Calculated properties

Formula  Symmetry  Theory  Heat of formation [eV atom⁻¹]  experiment
ScMn2P2  I4/mmm  DFT (r2SCAN)  -0.88  -
inverse spinel NiAl2O4  Imma, orthorhombic  DFT (r2SCAN)  -2.69  NiAl2O4 (Fd-3m): formation enthalpy -1915.9 kJ/mol (298 K)
Cs3Rb2CuSb2  R-3m, rhombohedral  r2SCAN+rVV10  -0.52  -
PbOs2O6  R-3m, rhombohedral  DFT (r2SCAN)  -1.21  -
AlAsO4  C222_1, orthorhombic  DFT (r2SCAN)  -2.16  AlAsO4 (P3121): formation enthalpy -1431.1 kJ/mol (298.15 K)
anti-ThCr2Si2-type La2BiO2  -  DFT (r2SCAN)  -2.93  -
Li3NbO4  Pmn2_1, orthorhombic  DFT (r2SCAN)  -2.61  -
YC4  Pbam, orthorhombic  DFT (PBE)  0.13  -
Zr2N  P4_2/mnm, tetragonal  DFT (r2SCAN)  -1.38  -
FeO(OH)  Pnma, orthorhombic  r2SCAN+U  -1.43  formation enthalpy -1.449 eV/atom (goethite (α), 298 K)
LaGeBr  P-3m1  vdW-DF-cx  -1.34  -
HgMn2Te2  I4/mmm, tetragonal  r2SCAN+rVV10  -0.40  -
Rb2MgAu4Te4  C222  r2SCAN+rVV10  -0.56  -
NO3  Cmme  r2SCAN+D4  0.01  -
K4CuOF4  P4/nmm, tetragonal  DFT (r2SCAN)  -2.46  -
Y2CoTiO6  P2_1/c, monoclinic  r2SCAN+U  -3.28  -
NaAuF4  I4/mcm, tetragonal  hybrid DFT (HSE06)  -1.78  -
BaSrSn4As4  P-3m1, trigonal  hybrid DFT (HSE06)  -0.55  -
ZnSeO3·H2O  Cc, monoclinic  r2SCAN+rVV10  -1.17  ZnSeO3(H2O) (P21/c): formation enthalpy -931.01 kJ/mol, or -1.2062 eV/atom (single crystal, 298 K, solution calorimetry)
CuCrF6  P-31c, trigonal  r2SCAN+U  -2.36  -
LaAlF6  R-3m  r2SCAN0  -4.29  -
spinel Y2MgSe4  -  r2SCAN+rVV10  -1.98  -
CoSiTe  P2_1/c, monoclinic  DFT (r2SCAN)  -0.15  -
V5CAs3  P6_3/mcm, hexagonal  DFT (PBE)  -0.45  -